With r2SCAN, we obtain for As substituting for Si in Ir2AuSi2 (space group I4/mmm) (1 in 18) a lattice constant a of 3.676 Å, a c-axis length of 11.38 Å, an average nearest-neighbor distance at the 8-coordinate dopant site of 2.518 Å and a relative change in mean atomic volume of 0.410 %.

Calculations on a P atom occupying a Te lattice site (next to 2 Mg and 2 Zn) in ordered Mg0.25Zn0.75S0.25Te0.75 (space group #6) (1 out of 12) with r2SCAN yield a lattice constant a of 7.247 Å, a unit-cell parameter b of 4.202 Å, a c-axis length of 7.384 Å, an average nearest-neighbor distance at the 4-coordinate dopant site of 2.384 Å and a relative change in mean atomic volume of -2.318 %.

Calculations on Se substituting for Bi in rhombohedral BiAlO3 (space group R3c) (1 in 8) with r2SCAN yield a lattice constant a of 5.366 Å, a c-axis length of 13.42 Å, an average nearest-neighbor distance at the 6-coordinate dopant site of 2.337 Å and a relative change in mean atomic volume of 0.622 %.

With r2SCAN, we obtain for a Tl atom occupying an In lattice site in InMg9Sn2 (space group #123) (1 out of 4) a lattice constant a of 4.448 Å, a c-axis length of 13.46 Å, an average nearest-neighbor distance at the 12-coordinate dopant site of 3.163 Å and a relative change in mean atomic volume of 0.072 %.

Calculations on Te substituting for S (site 2 of 5) in Sn3Ge2S5Se5 (space group P1) (1 in 10) with r2SCAN+D3(BJ) yield a lattice constant a of 3.682 Å, a unit-cell parameter b of 8.823 Å, a c-axis length of 11.48 Å, an average nearest-neighbor distance at the 3-coordinate dopant site of 2.817 Å and a relative change in mean atomic volume of 2.481 %.

With r2SCAN, we obtain for AlAs7Ga6 (space group #5) a lattice constant a of 12.68 Å, a unit-cell parameter b of 5.669 Å and a c-axis length of 8.963 Å.

With r2SCAN, we obtain for an In atom occupying an Al lattice site in Al2Pd (space group #225) (1 out of 32) a lattice constant a of 5.919 Å, an average nearest-neighbor distance at the 4-coordinate dopant site of 2.668 Å and a relative change in mean atomic volume of 0.878 %.

With HSE06, we obtain for Co substituting for Ni in Li2NiO3 (space group C2/m) (1 in 12) a lattice constant a of 4.822 Å, a unit-cell parameter b of 8.342 Å, a c-axis length of 4.948 Å, an average nearest-neighbor distance at the 6-coordinate dopant site of 1.863 Å and a relative change in mean atomic volume of 0.110 %.

Calculations on ordered Cd0.8Zn0.2S (space group #82) with HSE06 yield a lattice constant a of 9.155 Å, a c-axis length of 5.799 Å, a density of 4.614 g/cc, an average distance from each atom to its closest neighbor of 2.452 Å and a mean bond length at the S site for 4-fold coordination of 2.511 Å.

With r2SCAN, we obtain for Re substituting for Bi in tetragonal zircon BiVO4 (space group I41/amd) (1 in 6) a lattice constant a of 7.396 Å, a c-axis length of 6.318 Å, an average nearest-neighbor distance at the 8-coordinate dopant site of 2.274 Å and a relative change in mean atomic volume of 0.170 %.

Calculations on Hf substituting for Y in Y2RuNi (space group P4/mmm) (1 in 16) with r2SCAN yield a lattice constant a of 3.381 Å, a c-axis length of 6.706 Å, an average nearest-neighbor distance at the 8-coordinate dopant site of 2.786 Å and a relative change in mean atomic volume of -0.976 %.

Calculations on an In atom occupying a Zn lattice site (next to 6 Pd and 8 Zn) in Pd2Zn3 (space group #166) (1 out of 21) with r2SCAN yield a lattice constant a of 4.225 Å, a c-axis length of 13.84 Å, an average nearest-neighbor distance at the 14-coordinate dopant site of 2.877 Å and a relative change in mean atomic volume of 1.561 %.

With HSE06, we obtain for Sb substituting for As in CaMgAsO4F (space group C2/c) (1 in 4) a lattice constant a of 6.788 Å, a unit-cell parameter b of 9.016 Å, a c-axis length of 7.192 Å, an average nearest-neighbor distance at the 4-coordinate dopant site of 1.861 Å and a relative change in mean atomic volume of 2.368 %.

With r2SCAN, we obtain for an As atom occupying an Al lattice site in Al2Ru (space group #139) (1 out of 18) a lattice constant a of 3.148 Å, a c-axis length of 8.359 Å, an average nearest-neighbor distance at the 14-coordinate dopant site of 2.816 Å and a relative change in mean atomic volume of 0.646 %.

With PBEsol, we obtain for Se substituting for Al in monoclinic AlNbO4 (space group C2/m) (1 in 6) a lattice constant a of 12.21 Å, a unit-cell parameter b of 3.831 Å, a c-axis length of 6.493 Å, an average nearest-neighbor distance at the 6-coordinate dopant site of 2.157 Å and a relative change in mean atomic volume of 3.130 %.

With r2SCAN, we obtain for a Sn atom occupying a Ni lattice site in Ni2Si2Zr (space group #139) (1 out of 10) a lattice constant a of 3.770 Å, a c-axis length of 9.889 Å, an average nearest-neighbor distance at the 4-coordinate dopant site of 2.529 Å and a relative change in mean atomic volume of 3.638 %.